Calculated properties

With r2SCAN on HSE06 geometries, we obtain for Mg on Ga's site next to Mn on Ga's site in wurtzite GaN (P63mc) (charge +1, spin 1, about Cs symmetry, nucleus: Ga with 4 N at 1.93 to 2.02 Å, 3.2 Å from the atom with the most spin, mean of 2 alike) a quadrupole coupling eQVzz/h of ⁶⁹Ga of 25.8 MHz and a net spin on the atom (in its Voronoi cell) of 0.011 electrons.
With r2SCAN on HSE06 geometries, we obtain for the W_In–Zn_Ga complex in monoclinic InGaZnO4 (P2/m) (Ga and Zn ordered in rows, charge +1, spin 1/2, on the In site with 6 O at a mean 2.19 Å, about C1 symmetry, nucleus: Ga with 5 O at 1.84 to 2.12 Å, 3.63 Å from the atom with the most spin) a quadrupole coupling eQVzz/h of ⁶⁹Ga of 27.5 MHz and a net spin on the atom (in its Voronoi cell) of 0.004 electrons.
With PBEsol on HSE06 geometries, we obtain for the Li_Ga–Si_Ga complex in β-Ga2O3 (C2/m) (charge 0, spin 1/2, on the Ga site with 4 O at a mean 1.84 Å and the Ga site with 4 O at a mean 1.84 Å, about C1 symmetry, nucleus: Ga with 4 O at 1.83 to 1.87 Å, 3.34 Å from the atom with the most spin) a quadrupole coupling eQVzz/h of ⁶⁹Ga of 16.0 MHz and a net spin on the atom (in its Voronoi cell) of -0.001 electrons.